Calculated properties

At the r2SCAN level, tetragonal HfZr₃Si₄Se₄ in I4mm shows a density of 6.407 g/cm³, a mean distance to the nearest neighbour of 2.673 Å, a lattice constant a of 5.042 Å, a lattice constant c of 17.95 Å and a mean distance from the Se site to its first shell of neighbours of 3.084 Å.
According to PBEsol, trigonal ordered In₀.₇₅Al₀.₂₅Sb in P3m1 has a density of 5.359 g/cm³, a mean distance to the nearest neighbour of 2.762 Å, a lattice constant a of 4.534 Å, a lattice constant c of 14.94 Å and a mean distance from the Sb site to its first shell of neighbours of 2.782 Å.